Calculated properties

Formula  System  Functional  Remark  ⁷⁵As isotropic hfcc [MHz]  ⁷⁵As anisotropic hyperfine constant b (A∥ = a + 2b) [MHz]
GaAs  B_Ga–V_Ga pair, charge -1, spin 1, about Cs symmetry, nucleus: As with 4 Ga at 2.45 to 2.48 Å, 7.9 Å from the atom with the most spin, mean of 2 alike  r2SCAN on HSE06 geometries  the isotropic part lacks core polarization; in a test radical the isotropic part was over 25% off the all-electron value  11.2  8.35